{"compound": "Hf5Fe2Au", "space_group": "#140", "method": "rev-vdW-DF2", "electronic density of states near the Fermi level (within about 0.4 eV) [states/eV per atom]": 0.882}
{"compound": "Hf5NbAl2C4", "space_group": "#156", "system": "neutral vacancy on the Al sublattice (VAl) (next to 6 Al, 3 Hf and 3 Nb), 36-atom cell, from the pure elements", "method": "PET-OMat-S (machine-learned potential)", "E_f [eV]": 2.6}
{"compound": "Au6Ag2Ge", "space_group": "Cmmm", "method": "r²SCAN+SOC", "formation enthalpy [eV atom⁻¹]": 0.0}
{"compound": "super-Cmcm InSb", "system": "Ga-for-In substitution (GaIn) (site 1 of 2), 1 in 12", "method": "DFT-HSE06", "remark": "doubtful", "electronic density of states near the Fermi level (within about 0.4 eV) [states/eV per atom]": 0.276}
{"compound": "Bi2S2Se", "space_group": "Immm", "system": "(100) surface, 12.2 Å film", "method": "rev-vdW-DF2", "IP [eV]": 5.4}
{"compound": "Cd4MnSe4Te", "space_group": "#82", "method": "DFT-r2SCAN", "cell parameter a [Å]": 9.743, "c [Å]": 6.156}
{"compound": "CsAu3Se2", "space_group": "C2/m", "method": "DFT-PBEsol", "shear modulus (VRH average) [GPa]": 6.23, "Hill-averaged Young's modulus [GPa]": 16.15, "polycrystalline Poisson's ratio ν (Hill average)": 0.295, "longitudinal sound velocity vl (polycrystalline) [km/s]": 1.615, "shear sound speed (polycrystalline) [km/s]": 0.870, "Debye temperature from elastic constants [K]": 93.45}
{"compound": "Co2CuAl2", "space_group": "#166", "system": "neutral vacancy on the Al sublattice (VAl), 35-atom cell", "method": "DFT-r2SCAN", "mean radial displacement of the defect's first coordination shell (positive outward) [Å]": -0.025, "maximum host-atom displacement [Å]": 0.056}